Computed values

When Re2WTaP4 [Fmm2] is calculated with r2SCAN, the enthalpy of formation is -0.4 eV per atom.
We ran RPA@r2SCAN on Hf3C2O [P-3m1] and found that its enthalpy of formation is -1.6 eV per atom.
We ran r2SCAN on NbLu2NaO6 [R3] and found that its enthalpy of formation is -3.3 eV per atom.
When HgCP2 [P2_1/c] is calculated with LDA (remark: doubtful: it includes the strain energy of another functional's geometry), the enthalpy of formation is 0.7 eV per atom.
We ran LDA on NiCuTa [P6_3/mmc] and found that its enthalpy of formation is -0.1 eV per atom.
When CaBaPCl [R3m] is calculated with PET-OMat-S+D3(BJ) (machine-learned potential), the enthalpy of formation is -1.8 eV per atom.
We ran WC on Cu3Rb2KP2 [R-3m] (remark: doubtful: it includes the strain energy of another functional's geometry) and found that its enthalpy of formation is -0.3 eV per atom.
We ran optB86b-vdW on SnInAg [P2/m] (remark: doubtful: it includes the strain energy of another functional's geometry) and found that its enthalpy of formation is 0.0 eV per atom.
We ran r2SCAN on AlGa3P3N [Pm] and found that its enthalpy of formation is -0.5 eV per atom.
When Hg3CdTe4 [Amm2] is calculated with SCAN+rVV10, the enthalpy of formation is -0.2 eV per atom.
We ran SOGGA on Al3NiRhIrZr3 [P-6] and found that its enthalpy of formation is -0.8 eV per atom.
When Sn2PbSi [P-6m2] is calculated with LDA, the enthalpy of formation is 0.2 eV per atom.
When Al2ZnSc3 [P4/mmm] is calculated with LDA (remark: doubtful: it includes the strain energy of another functional's geometry), the enthalpy of formation is -0.5 eV per atom.
We ran MS-B86bl on ReRbCl6 [R-3] (remark: doubtful: it includes the strain energy of another functional's geometry) and found that its enthalpy of formation is -0.8 eV per atom.
We ran PBEsol on ScSbO4 [I4_1/a] and found that its enthalpy of formation is -2.3 eV per atom.
When ScRhPtAu [Pmmm] is calculated with HSE06, the enthalpy of formation is -0.9 eV per atom.